Computed values

We ran PBEsol on r²SCAN geometries on a Re substitutional on Zr (Re_Zr) in ZrSi2 [Cmcm] (element-rich limits at μi = μi(pure element) or where a vacancy formation energy reaches zero, other compounds neglected) (remark: not checked against measurements) and found that its heat of solution of bulk rhenium at the Zr-rich limit is 3.34 eV and its heat of solution of bulk rhenium at the Si-rich limit is 1.06 eV.
We ran r2SCAN on AlAs [F-43m] ([210] tensile deformation with full transverse and shear relaxation) and found that its ε_trans along [001] at ε_axial = +30% is -18.5 %.
We ran HSE06-D3(BJ)//r²SCAN+rVV10 with a CCSD(T) cluster correction on the etch step (*O)3Si(NH2) + HF(g) → (*O)3SiF + NH3(g) (HF replacing NH2, with a neighbouring group of the surface as the proton's relay) on α-cristobalite SiO2(101) with 4.9 × 10¹⁴ NH2 cm⁻² (A_cell = 1.63 nm²) (remark: r2SCAN+rVV10 missed its lab check on barriers; the surface is metastable, as it has a lower form) and found that its E_act (adsorbed reactants → TS) is 1.29 eV, its transition-state energy relative to the separated reactants is 0.74 eV and its Ea,rev (from adsorbed products) is 1.84 eV.
We ran r²SCAN ΔSCF on HSE06 geometries on a Si atom (bonded to 3 N at 1.74 to 1.82 Å and 1 Si at 2.44 Å; 1.8 Å from the defect's centre; 4.6 Å into the amorphous Si3N4 from the interface at the metal face (0001) of Al0.25Ga0.75N) at an N vacancy (charge +1; 5.3 Å into the amorphous Si3N4 from the interface at the N face (000-1) of Al0.25Ga0.75N) in a stack of polar-oriented Al0.25Ga0.75N with Si3N4 overlayers (remark: atoms' shifts narrowly missed their lab check; one small model of the interface; includes a wider rearrangement of the stack; the frozen core made Si's shifts 12% too large in test molecules) and found that its Si 2p binding energy shift relative to the average inside the defect-free amorphous Si3N4 is -0.77 eV.
When RhCl2(ad) → RhCl(ad) + Cl(ad) on Al/Rh-terminated RhAl(110) precovered with Al(CH3) at 6.9 × 10¹⁴ cm⁻² (slab cell with a surface area of 1.01 nm²) is calculated with RPBE//rev-vdW-DF2 (remark: this method puts whole depositions too far uphill; an adsorbed state may be short-lived; only a state on top of the layer, and a chemisorbed one may have been missed; the layer rearranges into a higher form than its reference, and a lower one may exist), the reaction energy with each species adsorbed separately is -3.84 eV.
We ran optB88-vdW//rev-vdW-DF2 on the reaction Ni(Me-amd)2(g) + 2 Al(CH3)3(g) → Ni(s) + 2 Al(Me-amd)(CH3)2(g) + C2H6(g) (Me-amd: N,N'-dimethylacetamidinate) (remark: this method missed its lab check, putting depositions too far uphill) and found that its ΔE_elec of reaction is -4.55 eV, its ΔrG at 200 °C, pi = 1 bar for every gas is -4.14 eV, its ΔrG at 300 °C, pi = 1 bar for every gas is -4.08 eV and its ΔrG at 400 °C, pi = 1 bar for every gas is -4.02 eV.
We ran LAK on r²SCAN geometries on an H atom (neighbours Zn at 1.53 Å (which has 2 O); nearest O at 3.10 and 3.13 Å) at an O vacancy with one H 3.0 Å away (charge -1; as H on metal; the missing O was bonded to 2 In and 1 Zn; the metals nearest to the vacant site are In at 1.4 Å, In at 2.4 Å, Zn at 2.6 Å, Ga at 3.1 Å and In at 3.7 Å) in low-density amorphous InGaZnO4 (4.75 g/cm³) (remark: such values missed their lab check, which had only other elements; a learned potential made the glass; metals trap two of the electrons, and in HSE06 such forms are almost never as stable as charge +1) and found that its ²H quadrupole coupling C_Q (eQV_zz/h) is 0.077 MHz and its η (EFG) is 0.03.
When an O atom (bonded to 5 In at 2.16 to 2.53 Å) in amorphous In2O3 (pristine, quenched model 5) is calculated with r2SCAN (remark: such values missed their lab check; a learned potential made the glass), the electric quadrupole coupling constant C_Q of the O-17 nucleus is -1.54 MHz and the η (EFG) is 0.88.
We ran rev-vdW-DF2 on r²SCAN+rVV10 geometries on one triplet O2 molecule in a-Ta3N5 (remark: not checked against measurements; a learned potential made the glass; the search can miss sites where the gas takes an electron or reacts; for the intact gas, which may also react with the glass; in some cells the gas is partly an ion, which semilocal DFT favours, or some of the gas's spin passes to the glass) and found that its incorporation energy at the lowest-energy site (relative to the isolated gas species, negative if bound, median of 5 supercells) is 0.40 eV.
We ran LDA on 6.25 cat% La-doped polar orthorhombic HfO2 (Pca21) with charge-compensating vacancies on 1.56% of the oxygen sites and dopants sequentially filling neighboring cation layers perpendicular to the c axis (fully relaxed Hf30La2O63 supercell, single-domain, x_1 along the long axis and x_3 along P, with P referenced to fluorite) (remark: not checked against measurements) and found that its d33 is -3.1 pm/V, its d31 is -1.4 pm/V, its d32 is -2.2 pm/V, its d15 is -1.8 pm/V, its d24 is 7.6 pm/V and its thin-film piezoelectric coefficient d33,f along c, substrate-clamped is -4.35 pm/V.
When a shorted capacitor of wurtzite Al0.86B0.14N (0001) between Pt(111) electrodes (8 cation planes thick, ordered alloy with zigzag chains of the rarer cation, fcc Pt strained to fit the film, abrupt single-domain model) is calculated with r²SCAN+rVV10 (remark: not checked against measurements), the mean bulk cation–anion polar displacement along the out-of-plane direction is 0.56 Å.
When an O atom (bonded to 1 Ga and 3 Zn; 3.79 Å from the defect) at an O vacancy with one H 3.9 Å away (charge -1; as H on metal; the missing O was bonded to 2 Ga and 2 Zn; the metals nearest to the vacant site are Ga at 1.4 Å, Ga at 1.7 Å, Ga at 2.1 Å, Ga at 3.0 Å and Ga at 3.6 Å) in a-Ga-Zn-O (cation ratio Ga:Zn = 5:1) is calculated with LAK on r²SCAN geometries (remark: such values missed their lab check; a learned potential made the glass; metals trap two of the electrons), the electric quadrupole coupling constant C_Q of the O-17 nucleus is -2.72 MHz.
We ran HISS on an O vacancy with added NH near the interface of amorphous SiO2 on amorphous InGaZnO4 (0.3 Å into the amorphous SiO2 from interface 1) (remark: one site in one model; not checked against measurements) and found that its binding energy (positive if bound) relative to a free NH radical, charge 0 before and after is 6.12 eV and its binding energy relative to an isolated NH radical (positive if bound) with the Fermi level at the conduction band minimum of amorphous InGaZnO4 is 6.12 eV.
We ran transition-state theory on r²SCAN+rVV10 with PBEsol's prefactor on Zr/Rh(111) (single adatom, B step, triangular microfacet) (remark: this method missed its lab check on barriers; the slab's magnetism may be an artefact) and found that its per-path rate constant for interlayer hopping down the step at 25 °C is 0.00019 s⁻¹, its per-path rate constant for interlayer hopping down the step at 100 °C is 0.31 s⁻¹, its per-path rate constant for interlayer hopping down the step at 250 °C is 1500 s⁻¹ and its per-path rate constant for interlayer hopping down the step at 400 °C is 160000 s⁻¹.
When a Pd substitutional on Al (Pd_Al) in AlN (charge +1, spin 1, about C3v symmetry, nucleus: Al with 4 N at 1.88 to 1.98 Å, 4.82 Å from the atom with the most spin) is calculated with HSE06 (remark: the isotropic part lacks core polarization), the ²⁷Al Fermi contact coupling A_iso is 0.15 MHz and the axial part b of the aluminum-27 hyperfine interaction (A∥ = A_iso + 2b) is 0.21 MHz.
When a bilayer of GaSe-type GaInS2 (S-Ga-In-S from the bottom) on GaSe in AbbA BaaB stacking (stacking written from the bottom layer up, anion sites capitalized, lattice mismatch fully accommodated by strain) is calculated with rev-vdW-DF2 with spin-orbit coupling (remark: not checked against measurements), the E_VBM − E_vac (top-side vacuum, k at 0.14 of Γ→K) is -6.174 eV, the contribution of layer 1 from the bottom to the valence band maximum is 70 %, the contribution of layer 2 from the bottom to the valence band maximum is 30 %, the CBM energy at the Γ point referenced to the top-surface vacuum level is -4.946 eV, the share of the CBM partial charge density in layer 1 from the bottom is 15 % and the share of the CBM partial charge density in layer 2 from the bottom is 85 %.